First-principles data

| Crystal | Symmetry | System | Theory | Remark | ΔEf [eV] |
|---|---|---|---|---|---|
| Al6C3N2 | R-3m | neutral N-on-Al antisite defect (next to 1 C and 3 N), 33-atom cell, from the pure elements | PBE+D3(BJ) | doubtful: it includes the strain energy of another functional's geometry | 5.2 |
| tantalum tin sulfide TaSnS4 | P2/m | neutral Ta-on-Sn antisite defect, 24-atom cell, from the pure elements | PET-MAD-S 1.6 (machine-learned potential) | doubtful: it includes the strain energy of another functional's geometry | -1.8 |
| Hf3SnSe2S6 | - | neutral Se vacancy in a sheet, 36-atom cell, from the pure elements | r2SCAN+SOC | doubtful: it includes the strain energy of another functional's geometry | 1.4 |
| indium gallium aluminum oxide InGa2AlO6 | R3 | neutral vacant In site, 40-atom cell, from the pure elements | GGA-PBE | - | 7.6 |
| lithium scandate | I41/amd | neutral vacant O site, 32-atom cell, from the pure elements | MACE-MPA-0 (machine-learned potential) | - | 7.0 |
| Ti2N2O | Cmc21 | neutral vacant O site, 30-atom cell, from the pure elements | r2SCAN meta-GGA | doubtful: it includes the strain energy of another functional's geometry | 6.4 |
| rubidium tetrafluoroborate | Cmcm | neutral vacant Rb site, 36-atom cell, from the pure elements | GGA-PBEsol | - | 7.6 |
| ScGe2SbTe5 | P3m1 | neutral Sb-on-Sc antisite defect, 36-atom cell, from the pure elements | rev-vdW-DF2 | - | 2.7 |
| BiSbTe3 | R3m | neutral vacant Te site (next to 3 Bi and 3 Sb), 35-atom cell, from the pure elements | PET-OMat-S+D3(BJ) (machine-learned potential) | - | 1.8 |
| BiScSeTe2 | - | neutral Se-on-Te antisite (next to 2 Bi and 1 Sc) in a sheet, 20-atom cell, from the pure elements | GGA-PBE | doubtful: it includes the strain energy of another functional's geometry | -0.5 |
| platinum indium phosphide Pt5InP | P4/mmm | neutral In-on-P antisite defect, 28-atom cell, from the pure elements | MACE-MPA-0 (machine-learned potential) | - | 2.0 |
| boron nitride | P-6m2 | neutral vacant N site (site 2 of 2), 48-atom cell, B-rich | rev-vdW-DF2 | - | 5.2 |
| Ti3NbCo8 | P-4m2 | neutral Ti vacancy (next to 12 Co, 2 Nb and 2 Ti), 24-atom cell, from the pure elements | GGA-PBEsol | - | 3.0 |
| Al7As4Sb3 | R3m | neutral native As interstitial, 42-atom cell, from the pure elements | GGA-PBEsol | - | 2.4 |
| molybdenum tungsten silicide MoWSi4 | Cmmm | neutral vacant Si site (next to 3 Mo, 5 Si and 2 W), 36-atom cell, from the pure elements | GGA-PBEsol | - | 3.1 |
| NaTh3 | Pm-3m | neutral Th interstitial, 32-atom cell, Na-rich | r2SCAN+SOC | doubtful: it includes the strain energy of another functional's geometry | 0.2 |